We ran MACE-MPA-0 (machine-learned potential) on Ti₄MnAu₃ (space group P4/mmm, #123) and found that its cell volume per atom is 16 Å³/atom. We ran GFN1-xTB (tight binding) on Cu₈Ge (space group I4/mmm, #139) (under 20 GPa) and found that its cell volume per atom is 12 Å³/atom. When ZrTiO₄ (zirconium titanate) (space group I4̄m2, #119) is calculated with r²SCAN, the cell volume per atom is 13 Å³/atom. We ran PET-MAD-S 1.6 (machine-learned potential) on CaAu₄P₂ (space group Cmmm, #65) and found that its cell volume per atom is 18 Å³/atom. When MgTiCl₆ (space group R3̄, #148) is calculated with SevenNet-l3i5 (machine-learned potential), the cell volume per atom is 24 Å³/atom. When Fe₄Ge (space group I4/m, #87) (spin-parallel state) is calculated with PBEsol, the cell volume per atom is 11 Å³/atom. When Mo₄S₃SeTe₄ (space group P3m1, #156) (biaxially strained by +3% in the (0001) plane) is calculated with r2SCAN+rVV10, the cell volume per atom is 23 Å³/atom. We ran r²SCAN on CaLaCuAsP (space group Cm, #8) and found that its cell volume per atom is 25 Å³/atom.